Relaxed structures from a DFT study of N on P's site next to Si on Ga's site in GaP (F-43m)

They can include metastable forms and reference structures, such as a clean host or a free molecule. Learned potentials proposed many of the starting structures, and made any amorphous part.

A periodic cell (Ga127NP127Si, charge -1), relaxed in HSE06:
256
Lattice="-10.93 10.93 10.93 10.93 -10.93 10.93 10.93 10.93 -10.93" pbc="T T T"
Ga 8.207 10.917 -8.195
P 9.58 9.549 -6.832
P 6.845 12.285 -6.822
Ga 8.263 8.14 -5.463
Ga 5.487 10.904 -5.463
Ga 16.309 5.447 -5.424
Ga 13.644 8.113 -5.424
P 17.747 4.104 -4.098
P 9.671 6.745 -4.128
P 4.109 6.822 -4.101
P 6.87 9.526 -4.107
P 12.301 9.55 -4.097
P 4.112 12.282 -4.103
P 4.096 17.759 -4.097
P 14.876 6.68 -3.989
Si 11.769 3.572 -2.81
Ga 8.265 5.447 -2.758
Ga 5.49 2.742 -2.737
Ga 16.377 2.747 -2.728
Ga 2.739 5.462 -2.73
Ga 5.491 8.177 -2.736
Ga 10.944 8.18 -2.728
Ga 2.739 10.92 -2.738
Ga 8.202 10.921 -2.731
Ga 5.467 13.66 -2.735
Ga 13.507 5.31 -2.413
P 12.304 1.595 -1.525
P 9.791 4.107 -1.525
P 1.366 1.362 -1.36
P 17.751 1.369 -1.368
P 4.106 4.094 -1.366
P 6.87 6.805 -1.381
P 4.113 9.551 -1.375
P 9.566 9.554 -1.368
P 6.831 12.293 -1.368
P 4.1 15.028 -1.372
P 15.134 4.1 -1.248
P 12.297 6.937 -1.248
Ga 8.315 2.741 -0.125
Ga 5.492 0.018 -0.016
Ga 16.392 -0.001 0.001
Ga 2.74 2.727 0.003
Ga 13.707 2.727 0.02
Ga 19.127 2.729 0.001
Ga 0 5.464 0
Ga 5.488 5.459 -0.01
Ga 10.923 5.51 0.02
Ga 2.738 8.191 -0.008
Ga 8.196 8.195 0.001
Ga 5.46 10.932 0.001
Ga 10.926 10.93 0.001
Ga 2.727 13.663 -0.006
Ga 8.181 13.668 0.011
Ga 0.005 21.844 0.011
P 12.281 -1.297 1.299
P 9.588 1.392 1.337
P 6.899 4.084 1.299
P -1.362 1.36 1.367
P 4.106 1.352 1.367
P 15.039 1.351 1.393
P 1.371 4.098 1.366
P 12.312 4.115 1.362
P -1.364 6.83 1.367
P 4.113 6.828 1.358
P 9.548 6.842 1.393
P 1.365 9.554 1.351
P 6.828 9.566 1.365
P 4.086 12.294 1.364
P 1.357 15.021 1.358
P 6.8 15.027 1.385
P 1.364 20.463 1.385
Ga 16.405 -2.739 2.737
Ga 2.739 -0.026 2.743
Ga 8.209 0.012 2.704
Ga 13.658 -0.009 2.733
Ga 0.007 2.729 2.733
Ga 5.503 2.731 2.691
Ga 10.946 2.749 2.722
Ga 16.404 2.727 2.749
Ga 2.741 5.469 2.729
Ga 8.187 5.461 2.733
Ga 13.666 5.469 2.74
Ga -0.003 8.202 2.734
Ga 5.458 8.208 2.737
Ga 10.924 8.207 2.749
Ga 2.712 10.928 2.726
Ga 8.184 10.94 2.735
Ga -0.026 13.637 2.708
Ga 2.73 16.393 2.724
Ga -2.707 5.464 2.757
Ga 5.407 13.672 2.766
Ga 0.009 19.07 2.766
P 6.783 -4.12 4.125
P 12.291 -4.075 4.074
P 4.077 -1.414 4.125
P 9.551 -1.366 4.088
P 15.03 -1.375 4.099
P 1.374 1.358 4.096
P 6.831 1.354 4.088
P 12.291 1.363 4.097
P -1.345 4.095 4.115
P 4.121 4.095 4.074
P 9.56 4.095 4.097
P 15.03 4.095 4.107
P -4.094 6.825 4.107
P 1.374 6.837 4.097
P 6.822 6.834 4.099
P 12.292 6.834 4.107
P -1.372 9.559 4.096
P 4.088 9.579 4.099
P 9.552 9.578 4.108
P 1.312 12.256 4.068
P 6.816 12.313 4.098
P -1.408 14.975 4.068
P 4.002 15.011 4.147
P 1.348 17.665 4.147
P -4.084 17.752 4.099
Ga 10.929 -5.451 5.45
Ga 2.745 2.732 5.45
Ga 8.172 -2.742 5.457
Ga 13.668 -2.742 5.464
Ga 0.011 -0.011 5.467
Ga 5.455 -0.024 5.457
Ga 10.921 -0.006 5.46
Ga -2.723 2.729 5.471
Ga 8.191 2.724 5.46
Ga 13.664 2.722 5.466
Ga -5.463 5.463 5.469
Ga 0.014 5.473 5.473
Ga 5.455 5.471 5.464
Ga 10.919 5.467 5.466
Ga -2.734 8.201 5.463
Ga 2.717 8.223 5.473
Ga 8.171 8.22 5.467
Ga -5.462 10.929 5.463
Ga -0.09 10.981 5.504
Ga 5.407 10.997 5.467
Ga -2.683 13.573 5.504
Ga 2.45 13.74 5.497
Ga 0.077 16.113 5.497
Ga -5.44 16.38 5.473
N 1.032 14.695 6.418
P 12.293 -6.82 6.829
P 9.557 -4.098 6.822
P 6.782 -1.415 6.84
P 12.296 -1.371 6.824
P 9.543 1.346 6.83
P -1.359 1.359 6.834
P 4.099 1.36 6.822
P -4.092 4.098 6.834
P 1.377 4.097 6.829
P 6.825 4.1 6.824
P 12.287 4.09 6.828
P -1.357 6.841 6.832
P 4.089 6.842 6.829
P 9.549 6.845 6.827
P -4.1 9.563 6.825
P 1.352 9.6 6.821
P 6.793 9.603 6.823
P -6.823 12.306 6.832
P 4.012 12.404 6.802
P -4.063 15.015 6.821
P -1.258 12.405 6.931
Ga -2.682 10.981 8.096
Ga 10.93 -8.195 8.199
Ga 8.191 -5.466 8.195
Ga 5.385 -2.812 8.201
Ga 10.928 -2.739 8.189
Ga 2.731 -0.006 8.195
Ga 8.166 -0.031 8.19
Ga 0.002 2.734 8.199
Ga 5.458 2.731 8.189
Ga 10.917 2.72 8.192
Ga -2.725 5.474 8.196
Ga 2.729 5.472 8.2
Ga 8.186 5.472 8.192
Ga 13.657 5.46 8.193
Ga -5.46 8.203 8.19
Ga 0.009 8.223 8.193
Ga 5.444 8.224 8.194
Ga 10.927 8.201 8.195
Ga -8.189 10.938 8.196
Ga 8.188 10.935 8.199
Ga 2.714 10.999 8.172
P -1.368 9.601 9.53
P 4.072 9.603 9.549
P -4.062 12.295 9.53
P 9.561 -6.831 9.563
P 6.838 -4.094 9.569
P 12.297 -4.103 9.559
P 4.102 -1.359 9.569
P 9.562 -1.372 9.552
P 1.366 1.365 9.563
P 6.824 1.365 9.552
P 12.298 1.36 9.553
P -1.371 4.099 9.57
P 4.094 4.1 9.559
P 9.557 4.101 9.553
P -4.09 6.841 9.561
P 1.361 6.84 9.564
P 6.818 6.846 9.555
P 12.295 6.833 9.558
P -6.822 9.573 9.561
P 9.56 9.564 9.562
Ga 0.008 11.048 10.805
Ga 8.201 -2.728 10.93
Ga 5.469 0.004 10.93
Ga 10.927 -0.007 10.916
Ga 2.731 2.733 10.93
Ga 8.19 2.731 10.916
Ga -5.462 5.471 10.924
Ga -0.006 5.473 10.933
Ga 5.458 5.471 10.922
Ga 10.93 5.46 10.924
Ga -8.192 8.201 10.924
Ga -2.716 8.225 10.914
Ga 2.726 8.221 10.92
Ga 8.199 8.193 10.931
Ga 5.532 -5.44 10.997
Ga 2.757 -2.665 10.997
P 6.868 -6.839 12.339
P 4.113 -4.084 12.323
P 6.829 -1.368 12.295
P 1.358 -1.329 12.339
P 9.546 1.349 12.268
P -1.373 1.371 12.297
P 4.096 1.369 12.297
P 1.365 4.104 12.296
P 6.821 4.098 12.281
P -6.833 6.831 12.288
P -1.381 6.839 12.297
P 4.095 6.846 12.288
P 9.561 6.819 12.294
P -4.098 9.565 12.292
P 6.833 9.561 12.295
Ga -0.002 8.236 13.621
Ga 5.473 -2.724 13.682
Ga 2.731 0.026 13.687
Ga 8.191 -0.006 13.665
Ga -0.004 2.74 13.663
Ga 5.469 2.73 13.664
Ga 8.195 5.445 13.656
Ga -2.759 5.472 13.673
Ga 2.736 5.474 13.659
Ga -5.47 8.193 13.663
P 4.092 -1.36 15.037
P 1.362 1.388 15.045
P 6.826 1.361 15.026
P -1.375 4.107 15.026
P 4.104 4.107 15.027
Ga 2.73 -2.73 16.399
Ga -0.004 0.011 16.401
Ga -2.744 2.744 16.397
Ga 2.74 2.747 16.403
P 1.365 -1.359 17.764
P -1.375 1.375 17.764

A periodic cell (Ga127NP127Si, charge +1), relaxed in DD-r2SCAN (10.7% exact exchange):
256
Lattice="-10.888 10.888 10.888 10.888 -10.888 10.888 10.888 10.888 -10.888" pbc="T T T"
Ga 8.197 10.893 -8.137
P 6.822 6.807 -6.79
P 12.243 6.859 -6.757
P 9.581 9.522 -6.758
P 6.81 12.245 -6.801
Ga 5.447 5.449 -5.441
Ga 10.907 5.456 -5.444
Ga 8.178 8.186 -5.443
Ga 13.433 8.28 -5.268
Ga 11.001 10.712 -5.268
P 6.847 4.125 -4.079
P 12.25 4.083 -4.085
P 6.805 9.529 -4.085
P 4.081 12.251 -4.084
P 9.65 6.928 -4.049
N 12.134 9.413 -3.969
Si 11.084 8.363 -2.919
Ga 5.466 2.745 -2.718
Ga 16.324 2.732 -2.724
Ga 2.719 5.443 -2.719
Ga 8.216 5.495 -2.704
Ga 13.609 5.456 -2.742
Ga 5.435 8.172 -2.728
Ga 2.718 10.893 -2.72
Ga 8.177 10.888 -2.742
Ga 5.453 13.603 -2.724
Ga 2.726 16.328 -2.723
P 12.215 6.929 -1.484
P 9.65 9.493 -1.484
P 1.362 1.362 -1.361
P 6.807 1.364 -1.358
P 12.249 1.359 -1.361
P 17.689 1.369 -1.359
P 4.085 4.085 -1.358
P 9.537 4.089 -1.372
P 14.955 4.1 -1.363
P 1.358 6.794 -1.35
P 6.81 6.816 -1.371
P 4.08 9.527 -1.361
P 6.822 12.234 -1.363
P 1.362 12.258 -1.353
P 4.09 14.968 -1.359
P 1.362 17.691 -1.363
Ga 10.87 5.495 -0.051
Ga 8.216 8.148 -0.051
Ga 5.44 0 0.007
Ga 10.885 -0.002 0.001
Ga 16.343 0.002 0.012
Ga 2.721 2.718 0.007
Ga 8.165 2.725 0
Ga 13.607 2.726 -0.004
Ga 0 5.425 0.019
Ga 5.447 5.444 0.001
Ga 2.719 8.163 0.001
Ga 0 10.893 0.004
Ga 5.447 10.885 -0.004
Ga 2.724 13.622 0.012
Ga 0 16.332 -0.001
P 12.245 4.125 1.318
P 14.955 6.807 1.344
P 6.847 9.523 1.319
P 9.528 12.234 1.344
P 1.361 -1.361 1.365
P 6.772 -1.364 1.394
P 12.249 -1.361 1.361
P 17.715 -1.358 1.383
P -1.355 1.355 1.368
P 4.077 1.356 1.372
P 9.523 1.364 1.359
P 14.971 1.367 1.36
P 1.357 4.05 1.394
P 6.805 4.084 1.361
P -1.362 6.802 1.364
P 4.085 6.802 1.359
P 9.537 6.816 1.356
P 1.361 9.528 1.361
P 4.088 12.249 1.361
P -1.363 12.257 1.364
P 1.363 14.994 1.383
P -1.361 17.693 1.36
Ga 10.888 -2.722 2.722
Ga 16.341 -2.72 2.73
Ga 2.718 -0.004 2.737
Ga 8.159 0 2.726
Ga 13.608 0.004 2.719
Ga 5.441 2.72 2.725
Ga 10.884 2.745 2.699
Ga 16.335 2.722 2.722
Ga -2.72 5.44 2.723
Ga 2.721 5.437 2.726
Ga 8.165 5.444 2.719
Ga 13.606 5.448 2.718
Ga -0.001 8.166 2.722
Ga 5.466 8.162 2.699
Ga 10.894 8.172 2.73
Ga 2.726 10.887 2.719
Ga 8.17 10.885 2.718
Ga 0.002 13.62 2.73
Ga 5.444 13.613 2.722
Ga -2.72 16.334 2.722
Ga -0.003 19.051 2.718
Ga 5.393 -2.723 2.773
Ga -0.001 2.671 2.773
Ga 2.726 16.364 2.752
P 6.798 -4.076 4.089
P 9.527 -1.359 4.082
P 14.969 -1.36 4.082
P 6.794 1.355 4.089
P 12.246 1.377 4.067
P -1.354 4.076 4.089
P 4.077 4.072 4.089
P 9.524 4.085 4.08
P 14.971 4.084 4.078
P 1.362 6.805 4.082
P 6.807 6.802 4.08
P 12.249 6.805 4.086
P -1.369 9.528 4.075
P 4.098 9.525 4.067
P 9.526 9.528 4.086
P 1.361 12.248 4.082
P 6.805 12.249 4.078
P -4.083 12.254 4.083
P -1.36 14.988 4.098
P 4.079 14.977 4.087
P 3.997 -1.364 4.169
P 1.357 1.276 4.168
Ga 5.415 -5.412 5.439
Ga 8.168 -2.719 5.448
Ga 13.606 -2.724 5.44
Ga 5.429 -0.004 5.448
Ga 10.888 0.008 5.436
Ga 16.326 0.002 5.442
Ga -2.691 2.693 5.439
Ga 2.717 2.707 5.448
Ga 8.159 2.718 5.444
Ga 13.608 2.725 5.44
Ga -5.433 5.433 5.442
Ga 0.003 5.446 5.447
Ga 5.44 5.437 5.444
Ga 10.884 5.443 5.446
Ga -2.726 8.167 5.439
Ga 2.729 8.167 5.436
Ga 8.165 8.163 5.446
Ga -5.442 10.892 5.446
Ga -0.002 10.884 5.44
Ga 5.447 10.886 5.44
Ga -2.718 13.614 5.447
Ga 2.724 13.605 5.442
P 6.784 -6.782 6.803
P 12.248 -6.805 6.805
P 9.529 -4.084 6.804
P 14.968 -4.083 6.805
P 4.035 -4.029 6.81
P 6.8 -1.361 6.805
P 12.247 -1.359 6.803
P -1.308 1.314 6.81
P 3.997 1.276 6.808
P 9.527 1.362 6.803
P -4.061 4.062 6.803
P 1.36 4.079 6.805
P 6.772 4.05 6.808
P 12.249 4.083 6.805
P -6.797 6.797 6.804
P -1.363 6.807 6.804
P 4.083 6.805 6.803
P 9.516 6.795 6.808
P -4.084 9.527 6.805
P 1.363 9.526 6.803
P 6.804 9.527 6.805
P -1.362 12.246 6.805
P 4.084 12.248 6.804
P -6.79 12.265 6.808
Ga 2.545 -0.176 8.052
Ga 10.887 -8.166 8.166
Ga 8.167 -5.444 8.166
Ga 5.448 -2.725 8.169
Ga 10.889 -2.725 8.17
Ga 8.168 -0.003 8.163
Ga -0.004 2.726 8.169
Ga 5.393 2.672 8.167
Ga 10.887 2.722 8.167
Ga -2.722 5.446 8.166
Ga 2.718 5.446 8.163
Ga 8.147 5.425 8.166
Ga -5.444 8.165 8.166
Ga -0.004 8.168 8.17
Ga 5.444 8.166 8.166
Ga 10.884 8.163 8.165
Ga -8.159 10.896 8.166
Ga -2.724 10.886 8.169
Ga 2.726 10.885 8.168
Ga 8.162 10.893 8.165
Ga 0.005 13.602 8.16
P 9.526 -6.807 9.53
P 6.805 -4.083 9.527
P 4.035 -1.366 9.473
P 9.529 -1.359 9.529
P 1.355 1.314 9.473
P 6.798 1.355 9.52
P -1.361 4.084 9.527
P 4.076 4.076 9.52
P 9.524 4.081 9.527
P -4.086 6.805 9.53
P 1.362 6.807 9.529
P 6.802 6.802 9.527
P -6.804 9.529 9.527
P -1.372 9.524 9.538
P 4.091 9.528 9.535
P 9.525 9.529 9.525
Ga 8.168 -8.167 10.893
Ga 5.444 -5.442 10.886
Ga 2.721 -2.702 10.876
Ga 8.167 -2.721 10.888
Ga 0.019 0 10.876
Ga 5.414 0.005 10.857
Ga -2.721 2.723 10.886
Ga 2.726 2.693 10.856
Ga 8.161 2.721 10.886
Ga -5.445 5.446 10.893
Ga 0 5.445 10.888
Ga 5.443 5.439 10.886
Ga -8.17 8.169 10.886
Ga -2.741 8.167 10.907
Ga 2.726 8.167 10.891
Ga 8.166 8.167 10.887
Ga -10.885 10.885 10.886
P 6.804 -6.804 12.249
P 1.362 -1.359 12.249
P 6.783 -1.358 12.226
P 4.078 1.357 12.243
P -4.083 4.082 12.249
P 1.363 4.061 12.226
P 6.805 4.084 12.25
P -6.812 6.812 12.256
P -1.364 6.805 12.252
P 4.09 6.803 12.252
Ga 5.436 -2.719 13.6
Ga 2.724 0.002 13.616
Ga 8.154 0.002 13.599
Ga 0.002 2.714 13.6
Ga 5.444 2.722 13.607
Ga -2.727 5.446 13.611
Ga 2.724 5.432 13.599
P 6.801 -4.085 14.963
P 4.084 -1.36 14.972
P 1.361 1.363 14.973
P -1.363 4.079 14.963
P 4.088 4.084 14.971
P 1.362 6.797 14.963
Ga 2.726 -2.724 16.336
Ga -0.002 0.004 16.336
Ga -2.734 2.733 16.33
Ga 2.726 2.725 16.334
Ga 0 5.441 16.327
P 1.363 -1.359 17.695
P -1.369 1.369 17.692

A periodic cell (Ga127NP127Si, net moment 1 μB), relaxed in DD-r2SCAN (10.7% exact exchange):
256
Lattice="-10.888 10.888 10.888 10.888 -10.888 10.888 10.888 10.888 -10.888" pbc="T T T"
P 9.572 12.194 -9.534
Ga 11.069 8.348 -8.304
Ga 8.174 10.889 -8.164
P 9.572 9.519 -6.859
P 6.813 6.81 -6.811
P 6.807 12.247 -6.807
Ga 10.89 5.475 -5.477
Ga 8.197 8.169 -5.477
Ga 13.591 8.171 -5.473
Ga 10.892 10.869 -5.473
Ga 5.45 5.446 -5.447
Ga 16.328 5.445 -5.447
Ga 5.445 10.888 -5.444
Ga 8.167 13.607 -5.447
P 6.804 4.082 -4.081
P 12.246 4.101 -4.102
P 4.084 6.797 -4.078
P 9.53 6.809 -4.091
P 6.822 9.524 -4.102
P 12.247 9.526 -4.089
P 4.083 12.252 -4.081
Ga 5.44 2.719 -2.72
Ga 10.887 2.732 -2.732
Ga 16.338 2.718 -2.719
Ga 2.721 5.431 -2.713
Ga 8.167 5.446 -2.727
Ga 13.609 5.453 -2.735
Ga 5.453 8.166 -2.732
Ga 10.887 8.166 -2.723
Ga 2.722 10.889 -2.722
Ga 8.174 10.887 -2.735
Ga 5.44 13.616 -2.719
Ga 2.714 16.378 -2.675
P 12.248 1.367 -1.367
P 17.701 1.354 -1.356
P 9.522 4.082 -1.362
P 14.972 4.088 -1.369
P 1.36 6.804 -1.361
P 6.803 6.8 -1.362
P 12.248 6.805 -1.362
P 4.088 9.526 -1.367
P 9.526 9.527 -1.362
P 6.809 12.251 -1.369
P 4.076 14.98 -1.356
P 6.783 1.357 -1.342
P 4.078 4.061 -1.342
P 1.372 17.767 -1.287
Ga 10.889 0.001 -0.003
Ga 16.334 -0.004 0.003
Ga 2.703 2.693 0.005
Ga 8.159 2.719 0.002
Ga 13.61 2.725 -0.005
Ga 19.085 2.689 0.003
Ga -0.001 5.442 0
Ga 5.44 5.438 0.002
Ga 10.884 5.442 0
Ga 2.723 8.168 -0.003
Ga 8.163 8.163 0
Ga 13.611 8.163 0.002
Ga 5.447 10.889 -0.005
Ga 10.884 10.889 0.002
Ga 2.718 13.613 0.003
Ga 0.002 16.355 0.003
Ga 5.41 16.363 0.003
Ga 0.181 -0.138 0.182
P 17.7 -1.362 1.361
P 3.968 1.247 1.417
P 9.526 1.36 1.361
P 14.97 1.362 1.359
P 1.359 4.077 1.36
P 6.772 4.05 1.365
P 12.248 4.083 1.361
P -1.362 6.804 1.361
P 4.082 6.805 1.361
P 9.516 6.794 1.362
P 1.359 9.528 1.36
P 6.804 9.527 1.361
P 12.247 9.526 1.362
P 4.084 12.249 1.359
P 1.36 14.978 1.361
P 4.028 17.739 1.354
P -1.287 17.767 1.373
N 1.461 -1.26 1.462
Si 2.52 -0.201 2.521
Ga 10.889 -2.725 2.724
Ga 16.334 -2.719 2.719
Ga 8.166 -0.005 2.717
Ga 13.609 0.003 2.725
Ga 0.004 2.693 2.704
Ga 5.395 2.674 2.729
Ga 10.888 2.722 2.724
Ga 16.333 2.722 2.723
Ga -2.714 5.431 2.722
Ga 2.716 5.444 2.717
Ga 8.147 5.426 2.722
Ga 13.61 5.444 2.723
Ga -0.004 8.168 2.724
Ga 5.444 8.166 2.724
Ga 10.882 8.16 2.722
Ga -2.723 10.889 2.722
Ga 2.724 10.888 2.725
Ga 8.165 10.888 2.723
Ga 0.003 13.613 2.719
Ga 5.443 13.611 2.723
Ga 2.723 16.34 2.724
Ga -2.676 16.378 2.714
P 3.968 -1.305 3.969
P 1.416 1.247 3.969
P 1.353 17.739 4.029
P 6.783 -4.064 4.079
P 12.248 -4.089 4.089
P 9.526 -1.362 4.083
P 14.97 -1.363 4.085
P 6.797 1.353 4.075
P 12.25 1.368 4.091
P -1.343 4.061 4.079
P 4.074 4.075 4.075
P 9.524 4.082 4.085
P 14.971 4.084 4.086
P -4.079 6.797 4.085
P 1.36 6.805 4.083
P 6.803 6.802 4.085
P 12.247 6.804 4.084
P -1.368 9.526 4.089
P 4.09 9.529 4.091
P 9.526 9.525 4.084
P 1.359 12.249 4.085
P 6.806 12.249 4.086
P -4.082 12.252 4.084
P -1.357 14.98 4.077
P 4.08 14.973 4.081
Ga 8.159 -2.72 5.441
Ga 13.61 -2.727 5.448
Ga 5.395 0.007 5.396
Ga 10.888 0.002 5.444
Ga 2.729 2.674 5.396
Ga 8.16 2.72 5.442
Ga 0.001 5.438 5.441
Ga 5.441 5.439 5.442
Ga 2.723 8.166 5.444
Ga -5.445 10.888 5.446
Ga -0.005 10.889 5.448
Ga -2.72 13.616 5.441
Ga 2.722 13.611 5.444
Ga 10.887 -5.454 5.454
Ga 13.607 2.737 5.459
Ga -5.448 5.446 5.451
Ga 10.886 5.447 5.451
Ga -2.733 8.166 5.454
Ga 8.168 8.165 5.451
Ga 5.458 10.885 5.459
P 6.804 -6.804 6.804
P 12.246 -6.824 6.823
P 4.078 -4.064 6.784
P 9.522 -4.084 6.804
P 6.772 -1.358 6.773
P 12.248 -1.362 6.805
P -1.343 1.357 6.784
P 4.074 1.353 6.797
P 9.524 1.363 6.804
P -4.082 4.082 6.804
P 1.364 4.05 6.773
P 6.804 4.082 6.804
P 12.251 4.108 6.83
P -6.812 6.81 6.814
P -1.363 6.8 6.804
P 4.084 6.802 6.804
P 9.532 6.81 6.816
P -4.103 9.524 6.823
P 1.36 9.527 6.805
P 6.829 9.529 6.83
P -6.808 12.247 6.808
P 4.085 12.249 6.807
P -1.37 12.251 6.81
Ga 8.147 0 8.148
Ga 2.721 5.426 8.148
Ga 10.89 -8.199 8.197
Ga 8.167 -5.45 8.168
Ga 5.44 -2.72 8.16
Ga 10.884 -2.723 8.164
Ga 2.716 -0.005 8.166
Ga 0.001 2.719 8.16
Ga 5.441 2.72 8.161
Ga 10.886 2.729 8.169
Ga -2.728 5.446 8.168
Ga 8.167 5.446 8.168
Ga -5.478 8.169 8.197
Ga -0.001 8.163 8.164
Ga 5.451 8.165 8.169
Ga 10.89 8.169 8.19
Ga -8.165 10.889 8.175
Ga -2.736 10.887 8.175
Ga 2.723 10.888 8.166
Ga 8.212 10.88 8.213
P 9.53 -6.813 9.531
P 6.803 -4.084 9.522
P 4.082 -1.362 9.527
P 9.516 -1.36 9.516
P 1.36 1.36 9.527
P 6.803 1.363 9.524
P 12.247 1.362 9.527
P -1.363 4.082 9.522
P 4.084 4.082 9.524
P 9.532 4.093 9.533
P -4.092 6.809 9.531
P 1.361 6.794 9.516
P 6.815 6.81 9.533
P -1.363 9.527 9.527
P 4.083 9.525 9.527
P -6.86 9.519 9.573
P 9.601 9.538 9.601
P -9.535 12.194 9.573
Ga 5.453 -5.454 10.888
Ga 8.163 -2.723 10.885
Ga 5.444 0.002 10.888
Ga 10.882 0 10.883
Ga -2.733 2.732 10.888
Ga 2.723 2.722 10.888
Ga 8.168 2.729 10.887
Ga -0.001 5.442 10.885
Ga 5.451 5.447 10.887
Ga -2.724 8.166 10.888
Ga 2.721 8.16 10.883
Ga 8.189 8.169 10.891
Ga -5.474 10.869 10.893
Ga -8.305 8.348 11.07
P 6.822 -6.824 12.247
P 4.088 -4.089 12.248
P 6.804 -1.362 12.249
P -1.368 1.367 12.248
P 9.526 1.362 12.248
P -4.102 4.101 12.247
P 1.36 4.083 12.249
P -1.363 6.805 12.249
P 4.083 6.804 12.248
P -4.09 9.526 12.248
P 1.361 9.526 12.248
P 4.09 1.368 12.251
P 6.829 4.108 12.251
Ga 5.447 -2.727 13.611
Ga 2.724 0.002 13.61
Ga -0.005 2.725 13.611
Ga 5.458 2.737 13.608
Ga 2.723 5.444 13.61
Ga -2.736 5.453 13.61
Ga -5.474 8.171 13.592
P 4.084 -1.363 14.971
P 1.359 1.362 14.971
P -1.37 4.088 14.973
P 4.085 4.084 14.972
Ga 2.718 -2.719 16.335
Ga 0.003 -0.004 16.335
Ga -2.72 2.718 16.339
Ga 2.722 2.722 16.334
P 1.36 -1.362 17.7
P -1.357 1.354 17.702
